{"formula": "thermal ALD of Rh on Rh(111) from Rh(acac)(cod), then O3, then H2", "case": "doses: 10 Pa for 2 s then 100 Pa for 10 s then 100 Pa for 10 s, with 5 s purges, acac: acetylacetonate, cod: 1,5-cyclooctadiene", "xc": "a mean-field microkinetic model on r²SCAN+rVV10//rev-vdW-DF2 (worse than guessing on published processes)", "remark": "this model missed its lab check; the model has no sink for the precursor's carbon, so any that stays limits growth; the slab's lower magnetic state isn't used; no growth of Rh; that may be false, as this functional puts deposition too far uphill", "net Rh growth per cycle (100 °C) [atoms/nm²]": 0.0054}
{"formula": "clean Cu(110)", "case": "ordered monolayer of the thiol C6H6S (R-SH → RS* + ½ H2, R = phenyl), 3.19 molecules per nm², 2 per cell", "xc": "optB88-vdW on rev-vdW-DF2 geometries", "remark": "this kind of calculation missed its lab check; without the metal adatoms that real thiolates bind; such changes were mostly too negative; noisy by about 0.05 eV; a thicker slab binds a little more weakly; a ring has leant over, and binds through its carbons", "change in work function on coating [eV]": -0.57}
{"formula": "the gas-phase abstraction Rh(EtCp)(CO)2 + H → Rh(cyclo[C(CH2CH2)CHCHCHCH])(CO)2 + H2", "xc": "ωB97X-D3(BJ)", "reaction entropy at 298 K and 1 bar [J/(mol K)]": 25.7, "zero-point contribution to the reaction enthalpy [kJ/mol]": -13.6}
{"formula": "hydroxylated α-Al2O3 substrate, (0001) face, bridging OH site density 15.3 nm⁻²", "case": "reaction O-H* + SiH2Cl2 → O-SiH2Cl* + HCl (first ligand exchange), 1.37 nm² cell", "xc": "HSE06-D3(BJ)//r²SCAN+rVV10", "remark": "r2SCAN+rVV10 missed its lab check on barriers; the path ends above the lowest product, and the step's own rise may be far lower", "overall barrier (largest rise from any state to a later one, desorption included) [eV]": 0.67}
{"formula": "Ga dangling bond (backed by two As and one O) with added SH near the interface of Al2O3 on Ga-terminated GaAs(001)", "case": "0.7 Å into the GaAs from interface 1, the upper cation-terminated (001) face of GaAs against Al2O3", "xc": "HISS", "remark": "one site in one model; the site was built around H, so may be tight; a lower structure may be missing; the passivant also bonds to other atoms; not checked against measurements", "passivation reaction energy (negative if exothermic) exchanging atoms with orthorhombic S8 and H2 molecules (Fermi level at mid-gap of GaAs) [eV]": -1.12, "passivation reaction energy (negative if exothermic) from H2S, releasing 1/2 H2 (Fermi level at mid-gap of GaAs) [eV]": -0.63}
{"formula": "Pca2₁ Hf0.5Zr0.5O2 with Al on 6.25% and Ta on 6.25% of the cation sites", "case": "clamped to the polar phase's (001) plane at 0% biaxial strain, in its own lowest orientation, one quasi-random Hf14Zr14Al2Ta2O64 cell", "xc": "r²SCAN+rVV10", "effective coordination number of Al": 5.7, "mean bond length of Al [Å]": 1.960, "effective coordination number of Hf": 6.6, "mean bond length of Hf [Å]": 2.122, "effective coordination number of Zr": 6.6, "mean bond length of Zr [Å]": 2.139}
{"formula": "reaction H2* → 2 H* on Al/Co-terminated CoAl(110) precovered with 14.3 Al per nm²", "case": "0.91 nm² cell", "xc": "rev-vdW-DF2", "H-H distance in the transition state (breaking bond) [Å]": 1.06, "magnitude of the transition state's imaginary frequency (rigid slab) [cm-1]": 1112, "net Bader charge on the adsorbate in the transition state [e]": -0.75, "zero-point correction to the forward barrier [eV]": -0.03}
{"formula": "amorphous Ga2O3", "case": "Ga atom (with a share of the trapped electrons; neighbours O at 1.87, 1.91, 1.96 and 1.99 Å; nearest metal Ga at 2.64 Å; 1.67 Å from the defect) at an O vacancy (charge 0; the missing O was bonded to 3 Ga; nearest metals Ga at 1.7 Å, Ga at 1.7 Å, Ga at 2.1 Å, Ga at 3.1 Å and Ga at 3.2 Å)", "xc": "r²SCAN", "remark": "not checked against measurements; a learned potential made the glass; with the core hole its sign may differ", "initial-state Ga 1s binding-energy shift (relative to its element's mean in the defect-free film) [eV]": -0.38, "initial-state Ga 1s binding-energy shift (relative to the same atom without the defect) [eV]": 0.26}
{"formula": "β-Si3N4(0001) functionalized with 6.0 NH2 and 6.0 NH per square nanometer", "case": "reaction Al-N-H* + AlMe3 → Al-N-AlMe2* + CH4 (next cycle's ligand exchange; following N-H* + AlMe3 → N-AlMe2* + CH4 and then N-AlMe2* + NH3 → N-AlMe(NH2)* + CH4 and then N-AlMe(NH2)* + NH3 → N-Al(NH2)2* + CH4; the grafted Al is bonded to one N and two NH2 of the surface), 1.50 nm² cell", "xc": "transition-state theory on rev-vdW-DF2//r²SCAN+rVV10", "remark": "r2SCAN+rVV10 missed its lab check on barriers; other bonds change too", "log10 of the rate of crossing the barrier in s⁻¹ (from the gas at 1 Torr, per free site, 400 °C)": 3.2, "log10 of the rate constant of crossing the barrier in s⁻¹ (from the adsorbed state, 100 °C)": -1.1, "log10 of the rate constant of crossing the barrier in s⁻¹ (from the adsorbed state, 200 °C)": 1.8, "log10 of the rate constant of crossing the barrier in s⁻¹ (from the adsorbed state, 300 °C)": 3.7, "log10 of the rate constant of crossing the barrier in s⁻¹ (from the adsorbed state, 400 °C)": 5.0}
{"formula": "protolytic elimination of HCl from WO2(NH2)Cl + NH3 to form WO2(NH2)2 in the gas phase", "xc": "PBE0-D3(BJ)//ωB97X-D3(BJ)", "remark": "the same calculation in ωB97M-V missed its lab check on transition metals' reaction enthalpies", "reaction enthalpy at 298 K [kJ/mol]": 54.6}
{"formula": "Si(100)-(2×1), with one NH2 and one H on each dimer, and every NH2 on the same side of the row", "case": "band of the wag of NH2 bonded to Si (4 modes per cell), 1.2 nm² cell", "xc": "GGA-PBEsol", "remark": "not checked against measurements", "infrared intensity (per cell, field normal to the surface) [km/mol]": 190}
{"formula": "tantalum(IV) carbide", "sg": "Fm-3m, cubic", "case": "Ir diffusion via vacancies, on C's site, paired with a vacancy of C", "xc": "PBEsol on r²SCAN geometries", "remark": "the same calculation in r2SCAN missed its lab check", "activation energy of diffusion at a fixed vacancy concentration [eV]": 2.81}